Computed values

According to our DFT code (PBE-D3), HF in the presence of trifluoroacetic acid (TFA) at 120 °C and 3000 Pa (remark: the pressure is the additive's, beside 1,000 Pa of HF) has a helper's saddle energy on nitride of -0.64 eV, a helper's share of the nitride's rate of 0.99, a helper's saddle energy on oxide of 0.03 eV and a log10 of the selectivity for nitride of 8.08. At the PySCF (B3LYP, small basis) level, HF + O=C(O)C(F)Cl (170 °C, 5000 Pa) (remark: the pressure is the additive's, beside 1,000 Pa of HF) shows a helper's saddle energy on nitride of -0.38 eV, a helper's share of the nitride's rate of 0.94, a helper's saddle energy on oxide of 0.04 eV and a log10 of the selectivity for nitride of 3.95. According to B3LYP-D3(BJ), HF + O=C(O)C(F)(F)C(F)(F)F (120 °C, 3000 Pa) (remark: the pressure is the additive's, beside 1,000 Pa of HF) has a helper's saddle energy on nitride of -0.48 eV and a helper's saddle energy on oxide of 0.25 eV. According to B3LYP-D3(BJ), HF with O=C(O)C(Cl)(Cl)Cl, 240 °C, 20000 Pa (remark: the pressure is the additive's, beside 1,000 Pa of HF) has a helper's saddle energy on nitride of -0.45 eV and a helper's saddle energy on oxide of 0.22 eV.